First-principles data

Rh(001)/LaInO₃(100) (orthorhombic perovskite structure)
functional: r²SCAN+rVV10
interfacial separation: 1.51 angstrom

Mo(110)/Si-terminated La₂SiO₅(010) (X1 oxyorthosilicate structure)
functional: r²SCAN+rVV10
interfacial separation: 1.91 angstrom

Co(0001) on LaScO3(100) (orthorhombic perovskite structure)
functional: r²SCAN+rVV10
interfacial separation: 1.64 angstrom

Ir(001)/ZnF₂(110) (rutile structure)
functional: r²SCAN+rVV10
interfacial separation: 1.99 angstrom

Zn(0001) on KBr(001) (rock salt structure)
functional: r²SCAN+rVV10
interfacial separation: 3.36 angstrom

Os(0001) on SnO2(101) (rutile structure)
functional: r²SCAN+rVV10
interfacial separation: 1.81 angstrom

In(101) on KMgF3(110) (cubic perovskite structure)
functional: r²SCAN+rVV10
interfacial separation: 2.54 angstrom

W(110)/KCl(001) (rock salt structure)
functional: r²SCAN+rVV10
interfacial separation: 2.84 angstrom